DFT results

compound; symmetry; case; theory; remark; result
ZnNbF6; P312; +0.8% biaxial strain in the (0001) plane; PET-OMAD-S (machine-learned potential); -; "strain energy per atom 0.282 meV per atom; ⟨σ∥⟩ (tension positive) 0.442 GPa"
Rb2CdF2I2; I4/mmm; -0.5% biaxial strain in the (001) plane; PBEsol; -; "strain energy per atom 0.286 meV per atom; ⟨σ∥⟩ (tension positive) -0.331 GPa"
rhombohedral LaAlO3; -; -3% biaxial strain in the (0001) plane; PBEsol; -; "strain energy per atom 28.25 meV per atom; ⟨σ∥⟩ (tension positive) -14.65 GPa"
LiNbO3-type LiTaO3; -; +4.5% biaxial strain in the (0001) plane, other dimensions held; PET-OMat-S+D3(BJ) (machine-learned potential); -; "strain energy per atom 33.49 meV per atom; ⟨σ∥⟩ (tension positive) 9.774 GPa"
SbSO; I4/mmm; +1% uniaxial strain along [110]; HISS; -; "strain energy per atom 1.157 meV per atom; uniaxial normal stress (compression negative) 2.160 GPa"
ScIn2N3; P-3m1; -1.5% biaxial strain in the (0001) plane, other dimensions held; SOGGA; -; "strain energy per atom 8.890 meV per atom; ⟨σ∥⟩ (tension positive) -7.835 GPa"
LaAlSeS; Pm; +1.6% biaxial strain in the (001) plane, other dimensions held; r2SCAN; -; "strain energy per atom 5.684 meV per atom; ⟨σ∥⟩ (tension positive) 2.280 GPa"
ordered Mg0.75Zn0.25O; Pmm2; +3% biaxial strain in the (001) plane; WC; -; "strain energy per atom 9.714 meV per atom; ⟨σ∥⟩ (tension positive) 4.523 GPa"
Ti5Ga; Cmmm; +3% uniaxial strain along [001]; SevenNet-0 (machine-learned potential); doubtful: it relaxed to a cell whose proportions differ from the given one's by over 8%; "strain energy per atom 1.242 meV per atom; uniaxial normal stress (compression negative) 0.783 GPa"
B4P3Sb; P3m1; +1% uniaxial strain along [1-100], other dimensions held; r2SCAN; -; "strain energy per atom 1.419 meV per atom; uniaxial normal stress (compression negative) 3.416 GPa"
ordered Sn0.5Ge0.5; Pmna; +1% uniaxial strain along [010]; GFN1-xTB (tight binding); -; "strain energy per atom 0.349 meV per atom; uniaxial normal stress (compression negative) 0.617 GPa"
tetragonal scheelite LuNbO4; -; +0.5% biaxial strain in the (001) plane; PBEsol; -; "strain energy per atom 0.661 meV per atom; ⟨σ∥⟩ (tension positive) 1.801 GPa"
Rb3NbSeTe3; R3m; +1.2% biaxial strain in the (0001) plane; PBEsol; -; "strain energy per atom 0.674 meV per atom; ⟨σ∥⟩ (tension positive) 0.222 GPa"
In3AlP3Sb; R3m; +2.25% shear strain between [0001] and [11-20]; PET-OMat-S (machine-learned potential); -; "strain energy per atom 1.081 meV per atom; shearing stress 0.562 GPa"
Cu2HgSnTe4; I-42m; +2.25% shear strain between [110] and [001]; LDA; -; "strain energy per atom 1.354 meV per atom; shearing stress 0.663 GPa"
HfS3; P2_1/m; +1% uniaxial strain along [100]; rVV10; -; "strain energy per atom 0.652 meV per atom; uniaxial normal stress (compression negative) 0.976 GPa"